Simulation summary

We ran DD-PBE0 on HSE06 geometries on a silicon dopant on a hafnium site in monoclinic ordered Hf₀.₅Zr₀.₅O₂ (Pc, #7) (polar orthorhombic phase, Hf and Zr in alternate (001) planes, charge +1, spin 1/2, about C1 symmetry, nucleus: Hf with 7 O at 2.08 to 2.22 Å, 3.49 Å from the atom with the most spin) (remark: the isotropic part lacks core polarization) and found that its isotropic component of the ¹⁷⁷Hf hyperfine tensor is -8.49 MHz and its b(¹⁷⁷Hf) in A∥ = a + 2b is 0.23 MHz.
We ran r²SCAN on HSE06 geometries on interstitial Ti in monoclinic HfO2 (P21/c) (charge -1, spin 1/2, about C1 symmetry, nucleus: Hf with 7 O at 2.03 to 2.25 Å, 5.15 Å from the atom with the most spin) (remark: hardly checked against measurements for such a metal; the orbital term is left out, and may be large; the isotropic part lacks core polarization) and found that its isotropic component of the ¹⁷⁷Hf hyperfine tensor is 14.4 MHz and its b(¹⁷⁷Hf) in A∥ = a + 2b is 0.39 MHz.
When the hafnium vacancy adjacent to hydrogen in an interstitial position in tetragonal HfSiO₄ (I4₁/amd, #141) (charge 0, spin 1/2, about C1 symmetry, nucleus: Hf with 8 O at 1.99 to 2.40 Å, 2.4 Å from the atom with the most spin) is calculated with HSE06 hybrid DFT (remark: this charge is never the stable one; the isotropic part lacks core polarization), the isotropic component of the ¹⁷⁷Hf hyperfine tensor is -10.4 MHz and the b(¹⁷⁷Hf) in A∥ = a + 2b is -0.44 MHz.